First-principles data

## Ca3HfZrO7 [I4mm], on the lattice of Ca3HfTiO7
evGW0@r2SCAN results
calculated band gap: 5.5 eV